With r²SCAN, we obtain for an O atom (bonded to 2 In and 1 Ga; 3.20 Å from the defect) at interstitial H (charge -1; as H on metal; nearest metals Ga at 1.8 Å, In at 1.9 Å, Ga at 2.7 Å, Zn at 3.0 Å and In at 3.1 Å) in amorphous InGaZnO4 (remark: not checked against measurements; a learned potential made the glass; usually not the lowest form at this charge; without the cell's charged background, about 0.2 eV higher per unit of positive charge; with the core hole its sign may differ) an initial-state O 1s binding-energy shift (relative to its element's mean in the defect-free film) of -0.36 eV and an initial-state O 1s binding-energy shift (relative to the same atom without the defect) of -0.02 eV.